Calculated properties

Within HSEsol, TaNbIn (I4mm) is found to have a DOS within ~0.4 eV of EF of 0.581 states/eV per atom. Within PET-OMat-S (machine-learned potential), a Ga3 Sr2(100) slab (Fdd2) (13.0 Å thick) is found to have a specific surface energy of 0.52 J/m². The Va_{Al}⁰ defect (next to 6 Al, 2 Mo, 2 Nb and 2 Ti) in Al5 Mo1 Nb1 Ti1 (P4/mmm) (32 atoms/cell) was studied in rev-vdW-DF2, where its DOS within ~0.4 eV of EF equals 0.581 states/eV per atom. The Ru_{V} defect (12-fold site) in Se4 V5 (I4/m) (on 1 of 15 sublattice sites) was studied in HSE06 hybrid DFT (remark: doubtful: a missing or small moment may come from starting with too little spin, or none), where its DOS within ~0.4 eV of EF equals 0.477 states/eV per atom. a Hf1 Po1(11-20) slab (P6_3/mmc) (3.7 Å thick) was studied in r2SCAN meta-GGA, where its E_vac − EF equals 3.56 eV. The Va_{Zr}⁰ defect (11-fold site) in Pd4 Sb4 Zr3 (P1) (33 atoms per supercell, pure elements as reference) was studied in r2SCAN+SOC (remark: doubtful: it includes the strain energy of another functional's geometry), where its ΔEf equals 2.94 eV. MnFe2Co8Ni (Cmm2) was studied in PBEsol+DMFT, where its highest long-lived on-site d-electron moment in the paramagnetic (PM) phase equals 1.577 Bohr magnetons, its largest instantaneous d-shell magnetic moment equals 2.563 Bohr magnetons and its quasiparticle mass enhancement equals 2.255. Within vdW-DF-cx, a Ba5 Mg1 Sr4(101) slab (P4/mmm) (12.9 Å thick) (remark: doubtful) is found to have a DOS within ~0.2 eV of EF of 1.302 states/eV per atom.